crystal  space group  system  theory  off-center displacement of Sn [angstrom]
3C-SiC  F-43m  Sn on C's site, charge +3, 3 unpaired electrons  DFT (r2SCAN)  0.00